| compound | space group | method | states at Fermi level with spin-orbit coupling [per eV per atom] |
|---|---|---|---|
| In₄PdIrSc₂ | #38 | r²SCAN | 0.51 |